Simulation summary

1. an O vacancy near the interface of Al2O3 on Ga-terminated GaAs(001), 1.3 Å into the amorphous Al2O3 from interface 2, the lower cation-terminated (001) face of GaAs against Al2O3, at a site bonded to 2 Al + 1 Ga: HSE06 hybrid DFT (remark: one site in one model; not converged with the cell's size; a lower structure may be missing; this method missed its lab check) effective correlation energy U (charge +1) 0.06 eV
2. zinc-blende BAs, Pdᵢ defect, in the lowest-energy configuration along its migration path: DFT (PBEsol) (remark: not checked against measurements) lowest principal value of the elastic dipole (positive if it expands the crystal) (charge 0) 13.3 eV, middle principal value of the elastic dipole (positive if it expands the crystal) (charge 0) 17.8 eV, highest principal value of the elastic dipole (positive if it expands the crystal) (charge 0) 17.8 eV
3. InAs (F4̄3m, no. 216), triaxial tension, σ1 = σ2 = σ3: DFT (PBEsol) hydrostatic tensile stress (at 12% mean linear strain) 8.29 GPa, hydrostatic tensile stress (at 14% mean linear strain) 8.39 GPa, hydrostatic tensile stress (at 16% mean linear strain) 8.34 GPa, hydrostatic tensile stress (at 18% mean linear strain) 8.17 GPa
4. w-AlN, Mg_Al-C_N associate, most stable configuration of each charge state: DD-r²SCAN (remark: the spin is unsure; not checked against measurements) lowest principal value of the elastic dipole (positive if it expands the crystal) (charge 0) 7.7 eV, middle principal value of the elastic dipole (positive if it expands the crystal) (charge 0) 10.9 eV, highest principal value of the elastic dipole (positive if it expands the crystal) (charge 0) 18.1 eV
5. the aqueous cleavage of the Zr-O bond of Zr(OSiH3)2(OH)-OSiH3 (a cluster model of a silicate of Zr) by HF with H3O⁺, 3 further explicit waters, etchant at 1 mol/L, its parts already together, a path on which the metal first binds the new group: LC-ωPBE-D3(BJ)/SMD//B3LYP-D4 (remark: this method missed its lab check; the metal has fewer neighbors than in many solids, so may react far more easily than its film; the metal may hold too few waters; ωB97M-V's barriers on metals are below measured ones; forms with a further bridge, which can be much lower, were left out) Gibbs energy barrier at 25 °C (largest rise from the reactants or any minimum reached first) 35.1 kJ/mol, log10 of the Eyring rate per bond in s⁻¹ (25 °C, 1 mol/L of preassociated etchant) 6.6
6. hydroxylated w-ZnO(0001) with a bridging OH coverage of 5.6 nm⁻², C atom (in C9H21O3Ti; bonded to H, O and 2 C; C-O 1.41 Å, C-C 1.52 Å; one of 2 alike) of the adsorbed product of the step O-H* + Ti(OiPr)4 → O-Ti(OiPr)3* + iPrOH, coverage = 0.92/nm2: PBEsol ΔSCF on r²SCAN+rVV10 geometries (remark: its lab check passed, but had no case like this; the slab has an unscreened polarization field; the slab's own field lowers the top's lines by roughly 0.2 eV against the substrate's; the product may have lower forms) core-level C 1s binding energy (from the vacuum level of the adsorbate-free surface, calibrated to one measured line) 289.08 eV
7. wet-etch step cleaving the Ge-H bond of GeH(SiH₃)₂-H (SiGe cluster model) with HF₂⁻ and NH₄⁺ in water, 3 more waters included explicitly, 1 mol dm⁻³ etchant with its components already associated, proceeds directly with no adduct: LC-ωPBE-D3(BJ)/SMD//B3LYP-D4 (remark: this method missed its lab check; the change with temperature is unreliable; ωB97M-V's barriers for Ge and SiGe are far above those from measured etch rates) log10 of the Eyring rate per bond in s⁻¹ (80 °C, 1 mol/L of preassociated etchant) -9.0
8. β-Ga2O3 (C2/m), F on O's site next to a vacancy of Ga, on the Ga site with 4 O neighbours at a mean 1.84 Å and the O site with 3 Ga neighbours at a mean 1.91 Å, net spin 1 μB at charge -1 and 0 μB at charge -2, in a metastable form at charge -1: DD-r²SCAN + one-dimensional multiphonon theory with HSE06 coupling (remark: the host also self-traps holes; from an extrapolated curve; other routes probably dominate; such values missed their lab check badly, and real capture can be far faster) direct multiphonon capture cross-section at 300 K (hole capture at charge -2) 3.8e-17 cm²
9. a 2-atom Ta cluster on TiN(111), with a full layer of F in the places of the next N, lowest form found, including any reaction with the surface: RPBE (remark: the same calculation in r2SCAN+rVV10 missed its lab check; it reacts with the surface, and a lower structure may well be missing; an idealized termination) binding energy per atom against isolated adatoms (positive if bound) 0.72 eV, energy per atom relative to the bulk metal 2.36 eV, binding energy per atom against free atoms (positive if bound) 5.11 eV
10. H₂S (one molecule) on free-standing 1H-MoS₂ monolayer with a ring pore of three Mo and three S columns, dissociative adsorption, chemisorbed: HSE06-D3(BJ) on r²SCAN+rVV10 geometries (remark: one such state, which may not be the lowest) size of the largest atomic moment that opposes the main one (in its PAW sphere) 1.80 μB, size of the largest atomic moment (in its PAW sphere) 1.80 μB, computed gap between the filled and empty levels at Γ (in a periodic sheet of 72 atoms) 0.82 eV
11. amorphous SiBCN with 8% H (modelled as Si28B24N54C8H10), reaction B-C + CH3OH → B-OCH3 + H-C of one molecule with one B-C bond, at one 1.6 Å bond picked as typical, with the attacked B bonded to 2 N and 1 C, and the leaving C to 4 B at angles of 108°, 118° and 119° to the bond: transition-state theory on r²SCAN+rVV10 (remark: not checked against measurements; the glass is a bond-switching model; this glass's gap and easiest reactions may be those of defects; may be several orders of magnitude too high; no tunnelling or back reaction) log10 of the rate constant in s⁻¹ (once the molecule is beside the bond, 25 °C) -25.5, log10 of the rate per bond in s⁻¹ (in equilibrium with the gas at 1 bar, 25 °C) -25.5
12. the aqueous conversion of [Cu(C7H6N2)(H2O)5]²⁺ (octahedral, doublet, ligand bound by 1 ring N, protonated at ring N) to [Cu(C7H6N2)(H2O)4]²⁺ (square pyramidal, doublet, ligand bound by 1 ring N, protonated at ring N), balanced by liquid water; ligand, in any protonation state: benzimidazole: LC-ωPBE-D3(BJ)/SMD//B3LYP-D4 with no outer waters (remark: not checked against measurements) standard Gibbs energy change at 25 °C -3.4 kJ/mol